Within r²SCAN+rVV10, melt-quenched amorphous hafnium tantalum oxide (Ta/(Hf+Ta) = 0.45) (remark: a learned potential made the glass) is found to have a density of 8.647 g/cc, an elastic modulus (E) of 119 GPa, a ⟨CN_cation⟩ of 6.16, a bond length averaged over all bonds of 2.049 Å and an energy of formation of -3.38 eV per atom. Within hybrid DFT (HSE06), melt-quenched amorphous S-As-Si (27 at.% As and 20 at.% Si, balance S) (remark: a learned potential made the glass) is found to have a theoretical E_gap (excl. tail states) of 2.85 eV. melt-quenched amorphous Se-Te-Sb-S (30 at.% Te, 20 at.% Sb and 6 at.% S, balance Se) was studied in r²SCAN+rVV10 (remark: a learned potential made the glass), where its density equals 5.149 g/cc, its elastic modulus (E) equals 17.7 GPa, its bond length averaged over all bonds equals 2.643 Å and its energy of formation equals -0.0348 eV per atom. Within hybrid DFT (HSE06), amorphous As24Ge11.5Te64.5 (remark: a learned potential made the glass) is found to have a theoretical E_gap (excl. tail states) of 1.30 eV. amorphous Fe79Co11B10 was studied in DFT (r2SCAN) (remark: a learned potential made the glass), where its density equals 7.621 g/cc, its mean number of nearest neighbours equals 12.5, its bond length averaged over all bonds equals 2.527 Å and its energy of formation equals 0.0734 eV per atom. a-Fe-Co-B-Ta (20 at.% Co, 18 at.% B and 5 at.% Ta, balance Fe) was studied in DFT (r2SCAN) (remark: a learned potential made the glass), where its density equals 8.385 g/cc, its mean number of nearest neighbours equals 12.3, its bond length averaged over all bonds equals 2.491 Å and its energy of formation equals 0.0185 eV per atom. Within r²SCAN with HSE06's shift, melt-quenched amorphous zinc gallium oxide (Ga/(Zn+Ga) = 0.38) (remark: a learned potential made the glass) is found to have a refractive index at 633 nm of 1.965. Within r²SCAN with HSE06's shift, melt-quenched amorphous Sb-S-Se-As (17 at.% S, 16 at.% Se and 12 at.% As, balance Sb) (remark: a learned potential made the glass) is found to have a refractive index at 1550 nm of 4.805. melt-quenched amorphous Te-Sb-Ge-Si (26 at.% Sb, 24 at.% Ge and 18 at.% Si, balance Te) was studied in r²SCAN+rVV10 (remark: a learned potential made the glass), where its density equals 5.221 g/cc, its elastic modulus (E) equals 35.0 GPa, its mean number of nearest neighbours equals 3.15, its bond length averaged over all bonds equals 2.641 Å and its energy of formation equals 0.0984 eV per atom. Within r²SCAN+rVV10, melt-quenched amorphous SiAlYON (22.6 at.% Si, 10.9 at.% Al, 8.4 at.% Y, 26.8 at.% O and 31.4 at.% N) (remark: a learned potential made the glass) is found to have a density of 3.477 g/cc, an elastic modulus (E) of 149 GPa, a ⟨CN_cation⟩ of 4.50, a bond length averaged over all bonds of 1.928 Å and an energy of formation of -2.14 eV per atom. Within r²SCAN+rVV10, amorphous H32N31B22Si15 at 1.967 g/cm³ (remark: a learned potential made the glass) is found to have an elastic modulus (E) of 89.2 GPa, a bond length averaged over all bonds of 1.591 Å, an energy of formation of -0.650 eV per atom and a hydrostatic pressure of 2.0 GPa. Within r²SCAN with HSE06's shift, melt-quenched amorphous Te-S-Ge (24 at.% S and 15 at.% Ge, balance Te) (remark: a learned potential made the glass; this method failed a lab check: Tauc gap, between like materials) is found to have a theoretical Tauc-plot optical bandgap of 0.714 eV. amorphous Zn48Ge26W20In6 oxide was studied in r²SCAN+rVV10 (remark: a learned potential made the glass), where its density equals 5.545 g/cc, its elastic modulus (E) equals 61.6 GPa, its ⟨CN_cation⟩ equals 4.49, its bond length averaged over all bonds equals 1.911 Å and its energy of formation equals -1.85 eV per atom. Within r²SCAN with HSE06's shift, melt-quenched amorphous zinc silicon germanium tungsten oxide (Si/(Zn+Si+Ge+W) = 0.3, Ge/(Zn+Si+Ge+W) = 0.1, W/(Zn+Si+Ge+W) = 0.1) (remark: a learned potential made the glass) is found to have a theoretical Tauc-plot optical bandgap of 4.30 eV and a refractive index at 633 nm of 1.790. amorphous Ge22As19S59 was studied in hybrid DFT (HSE06) (remark: a learned potential made the glass), where its theoretical E_gap (excl. tail states) equals 2.75 eV. melt-quenched amorphous BCaON (33.6 at.% B, 14.4 at.% Ca, 26.5 at.% O and 25.5 at.% N) was studied in DFT (r2SCAN) (remark: a learned potential made the glass), where its static dielectric constant equals 8.83. Within r²SCAN with HSE06's shift, melt-quenched amorphous HfSiYON (27.7 at.% Hf, 7.8 at.% Si, 3.5 at.% Y, 30.5 at.% O and 30.5 at.% N) (remark: a learned potential made the glass) is found to have a theoretical Tauc-plot optical bandgap of 3.47 eV and a refractive index at 633 nm of 2.334. Within hybrid DFT (HSE06), melt-quenched amorphous silicon yttrium aluminum oxide (Y/(Si+Y+Al) = 0.36, Al/(Si+Y+Al) = 0.19) (remark: a learned potential made the glass) is found to have a theoretical bandgap energy with band tails included of 5.62 eV. Within r²SCAN+D3, amorphous As60Se40 (remark: a learned potential made the glass) is found to have a ΔEf of 0.0274 eV per atom. Within DFT (r2SCAN), melt-quenched amorphous zinc aluminum silicon tin oxide (Al/(Zn+Al+Si+Sn) = 0.2, Si/(Zn+Al+Si+Sn) = 0.19, Sn/(Zn+Al+Si+Sn) = 0.1) (remark: a learned potential made the glass) is found to have a static dielectric constant of 9.28. Within DFT (r2SCAN), amorphous Ca59Zr20Mg16P5 (remark: a learned potential made the glass) is found to have a density of 2.312 g/cc, a mean number of nearest neighbours of 12.1, a bond length averaged over all bonds of 3.611 Å and an energy of formation of -0.0136 eV per atom. Within DFT (r2SCAN), melt-quenched amorphous HfLaLuON (31.1 at.% Hf, 4.8 at.% La, 4 at.% Lu, 30.1 at.% O and 30.1 at.% N) (remark: a learned potential made the glass) is found to have a static dielectric constant of 24.1. amorphous As24Ge20S56 was studied in r²SCAN+D3 (remark: a learned potential made the glass), where its ΔEf equals -0.173 eV per atom. melt-quenched amorphous zinc indium silicon oxide (Zn0.8In0.11Si0.09O1.145) was studied in DFT (r2SCAN) (remark: a learned potential made the glass), where its static dielectric constant equals 11.9. melt-quenched amorphous SiYAlON (25.8 at.% Si, 9.8 at.% Y, 3.5 at.% Al, 39.6 at.% O and 21.3 at.% N) was studied in r²SCAN+rVV10 (remark: a learned potential made the glass), where its density equals 3.443 g/cc, its elastic modulus (E) equals 127 GPa, its ⟨CN_cation⟩ equals 4.57, its bond length averaged over all bonds equals 1.918 Å and its energy of formation equals -2.51 eV per atom. Within r²SCAN with HSE06's shift, amorphous Si28Ge23S25Se24 (remark: a learned potential made the glass; this method failed a lab check: Tauc gap, between like materials) is found to have a theoretical Tauc-plot optical bandgap of 1.40 eV. amorphous Zn44Ga27Sn20Si9 oxide was studied in r²SCAN with HSE06's shift (remark: a learned potential made the glass), where its refractive index at 633 nm equals 1.946. melt-quenched amorphous Sb-S-Si (39 at.% S and 9 at.% Si, balance Sb) was studied in r²SCAN with HSE06's shift (remark: a learned potential made the glass; this method failed a lab check: Tauc gap, between like materials), where its theoretical Tauc-plot optical bandgap equals 0.669 eV. melt-quenched amorphous lanthanum barium hafnium oxide (Ba/(La+Ba+Hf) = 0.2, Hf/(La+Ba+Hf) = 0.1) was studied in r²SCAN+rVV10 (remark: a learned potential made the glass), where its density equals 6.286 g/cc, its elastic modulus (E) equals 69.1 GPa, its ⟨CN_cation⟩ equals 6.27, its bond length averaged over all bonds equals 2.473 Å and its energy of formation equals -3.54 eV per atom. melt-quenched amorphous SiON (37.8 at.% Si, 35.5 at.% O and 26.7 at.% N) was studied in r²SCAN+rVV10 (remark: a learned potential made the glass), where its density equals 2.650 g/cc, its elastic modulus (E) equals 144 GPa, its ⟨CN_cation⟩ equals 3.98, its bond length averaged over all bonds equals 1.685 Å and its energy of formation equals -2.02 eV per atom. Within r²SCAN+rVV10, melt-quenched amorphous C:H (11 at.% H, 2.310 g/cc) (remark: a learned potential made the glass) is found to have an elastic modulus (E) of 295 GPa, a mean number of nearest neighbours of 3.22, a bond length averaged over all bonds of 1.453 Å, an energy of formation of 0.485 eV per atom and a hydrostatic pressure of 2.7 GPa. Within r²SCAN+rVV10, amorphous Si54B46 oxide (remark: a learned potential made the glass) is found to have a density of 2.048 g/cc, an elastic modulus (E) of 40.7 GPa, a ⟨CN_cation⟩ of 3.54, a bond length averaged over all bonds of 1.522 Å and an energy of formation of -2.78 eV per atom.